compound  space group  theory  remark  E_f [eV per atom]  measured
half-Heusler AuCaBi  -  SCAN  -  -0.91  -
LiCaScF6  P3  PET-MAD-S 1.6 (machine-learned potential)  -  -3.99  -
HfMoC2  R3m  mBEEF  -  -0.50  -
In2Ga5P3Sb4  R3m  r2SCAN+D4+SOC  doubtful: it includes the strain energy of another functional's geometry  -0.27  -
Ti2MoAl2  C2/m  HSE06 hybrid DFT  -  -0.33  -
Ir5Tl  Cmmm  HSE06 hybrid DFT  -  0.31  -
Ag3Hg2In3Te8  P-4  DFT (PBEsol)  -  -0.20  -
Sc5GaN6  P2/m  DFT (PBEsol)  -  -1.72  -
Ti2SiGeO8  I-4m2  rVV10  -  -2.66  -
Ta2WMoSe8  P3m1  rVV10  -  -0.62  -
RbAgGe2  P4/mmm  DFT (PBEsol)  -  0.45  -
Sr2LiSi  Amm2  LAK  doubtful: it includes the strain energy of another functional's geometry  -0.17  -
Ti3Cu  I4/mmm  optB88-vdW  doubtful: it includes the strain energy of another functional's geometry  -0.01  -
BeCdSnSiP4  I-4  PET-MAD-S 1.6 (machine-learned potential)  -  -0.24  -
CsKZn2P2  P-3m1  r2SCAN meta-GGA  -  -0.56  -
geikielite (MgTiO3)  R-3  HSE06 hybrid DFT  -  -3.10  formation enthalpy = -1571.8 kJ/mol, or -3.2581 eV/atom (298 K)
ordered Sr0.5Ca0.5F2  I41/amd  r2SCAN meta-GGA  -  -4.23  -
Zn2CdAl2  I4/mmm  r2SCAN meta-GGA  -  0.12  -
Si3Ge2C  Imm2  revTPSS  doubtful: it includes the strain energy of another functional's geometry  0.13  -
In2Hf2O7  C2/m  SevenNet-l3i5 (machine-learned potential)  -  -2.53  -
Sn2SSeTe2  P3m1  rVV10  doubtful: it relaxed to a cell whose proportions differ from the given one's by over 8%  -0.19  -
BaPdAs2  Cmcm  DFT (PBEsol)  -  -0.87  -
TiNbVBi  I4/mmm  r2SCAN meta-GGA  -  0.05  -
In5N2As3  I-4m2  r2SCAN meta-GGA  -  -0.12  -
Ba4TeSe3  R-3m  r2SCAN+D4  -  -2.31  -
In2Ga2S3Se  R3m  r2SCAN+D3(BJ)+SOC  -  -0.74  -
Sb2S2Te  R-3m  r2SCAN+D4  -  -0.18  -
Sc2ZnGeO6  R-3  SevenNet-0 (machine-learned potential)  -  -2.50  -
ordered VSi0.25Ge0.75  R3  DFT (PBEsol)  -  -0.38  -
LiCdSeI  R3m  PET-OMat-S (machine-learned potential)  -  -0.95  -
Li2GeSe3  Imm2  SG4  -  -0.71  -
ZrAlSb2  Amm2  DFT (PBEsol)  -  -0.48  -